First-principles data

formula & symmetry & case & theory & result \\
\hline
PbNb₂O₆ & C2/c, monoclinic & - & MACE-MPA-0 (machine-learned potential) & lowest zone-center optical phonon frequency (negative if imaginary) 49.38 cm⁻¹ \\
ZnSrSi₂O₆ & R3̄, rhombohedral & - & r2SCAN+D3(BJ)-ATM & lowest zone-center optical phonon frequency (negative if imaginary) 97.45 cm⁻¹; relative permittivity εr (electronic contribution, averaged over directions) 2.901; polarization-averaged long-wavelength refractive index 1.703; birefringence (ne − no) -0.046 \\
C₈H₁₈N₂O₄ & C2/m, monoclinic & at 4 GPa & r2SCAN+D3(BJ) & lowest zone-center optical phonon frequency (negative if imaginary) -86.18 cm⁻¹ \\
InAl2 & P-3m1 & -1% biaxial strain in the (0001) plane & PET-MAD-S 1.6 (machine-learned potential) & lowest zone-center optical phonon frequency (negative if imaginary) 46.52 cm⁻¹ \\
Al₂Hf₆PN & C2/m, monoclinic & - & PET-OMat-S (machine-learned potential) & lowest zone-center optical phonon frequency (negative if imaginary) 69.92 cm⁻¹ \\
lonsdaleite (C) & P63/mmc & - & r2SCAN & lowest zone-center optical phonon frequency (negative if imaginary) 541.2 cm⁻¹ \\
lanthanum disilicate & C2/m, monoclinic & - & MACE-MPA-0 (machine-learned potential) & lowest zone-center optical phonon frequency (negative if imaginary) 51.46 cm⁻¹ \\
NiHfSr₂O₆ & P4/mmm, tetragonal & - & PET-OMat-S (machine-learned potential) & lowest zone-center optical phonon frequency (negative if imaginary) 81.13 cm⁻¹ \\